{"compound": "HgAg₂Br₄", "space_group": "I4̄", "method": "SCAN+rVV10", "CBM effective mass [mₑ]": 0.26}
{"compound": "Pd₃Co₅", "space_group": "P3m1", "method": "DFT-PBEsol", "calculated energy gap [eV]": 0.00}
{"compound": "ScZr2Fe", "space_group": "Pnma", "method": "r2SCAN+rVV10", "DOS within ~0.4 eV of E_F [states/eV per atom]": 1.022}
{"compound": "TiNb₂Ta₃C₆", "space_group": "P1", "system": "V_Ta⁰ (site 2 of 3), 24-atom simulation cell", "method": "DFT-PBEsol", "remark": "doubtful: it relaxed to a cell whose proportions differ from the given one's by over 8%", "DOS within ~0.4 eV of E_F [states/eV per atom]": 0.283}
{"compound": "AgTeCl5F", "space_group": "I4mm", "method": "DFT (r2SCAN)", "atomic volume [A^3/atom]": 30.1}
{"compound": "Sn₂Nb", "space_group": "I4/mmm", "system": "(100) slab, 3.6 Å slab", "method": "PET-MAD-S 1.6 (machine-learned potential)", "γ_surf [J m-2]": 1.17}
{"compound": "KNaZnO2", "space_group": "C2/c", "system": "(010) surface, 9.6 Å film", "method": "hybrid DFT (HSE06)", "average nearest-neighbour interatomic distance [angstrom]": 2.182, "extent of the slab's atomic coordinates along the surface normal [angstrom]": 8.972, "minimum interatomic distance [angstrom]": 1.964}
{"compound": "Ba5Se3STe", "space_group": "Imm2", "method": "hybrid DFT (HSE06)", "calculated energy gap [eV]": 2.61}
{"compound": "In₈RhLa₂", "space_group": "Cmmm", "system": "Hg_In (site 1 of 3), 1 of 24 replaced", "method": "DFT (r2SCAN)", "DOS within ~0.4 eV of E_F [states/eV per atom]": 0.394}
{"compound": "Mo₃Ti", "system": "film, in (010) orientation,, roughly 9 Å in thickness, corresponding to a {110} face of the cubic parent", "method": "hybrid DFT (HSE06)", "work function [eV]": 4.57}
{"compound": "In₂AlPt₂", "space_group": "Cm", "method": "HISS", "calculated energy gap [eV]": 0.00}
{"compound": "Al₂Cu₃Pd₄", "space_group": "P3̄m1", "system": "(101̄0) slab, 10.9 Å slab", "method": "DFT (r2SCAN)", "work function [eV]": 4.54}
{"compound": "WCoGe2Si2", "space_group": "P4/mmm", "method": "PET-OMat-S (machine-learned potential)", "elastic stiffness coefficient c44 [GPa]": 56.84, "Voigt-Reuss-Hill Poisson ratio ν_VRH": 0.306}
{"compound": "Be2Zn3SSe4", "space_group": "Cm", "system": "neutral S interstitial, 30-atom cell, from the pure elements", "method": "hybrid DFT (HSE06)", "remark": "doubtful: it includes the strain energy of another functional's geometry", "E_form [eV]": 1.50}
{"compound": "Pd₆FeY", "space_group": "P4/mmm", "system": "La_Y, 1 of 4 replaced", "method": "DFT (r2SCAN)", "DOS within ~0.4 eV of E_F [states/eV per atom]": 0.618, "spin polarisation of the electronic states near the Fermi level [%]": -19.52, "total spin moment m_s of the cell [μ_B]": 17.77, "largest local magnetic moment (spin contribution) [μ_B]": 3.658}
{"compound": "MnRuFeGa", "space_group": "R3m", "method": "BEEF-vdW", "DOS within ~0.4 eV of E_F [states/eV per atom]": 0.629, "largest local magnetic moment (spin contribution) [μ_B]": 2.427}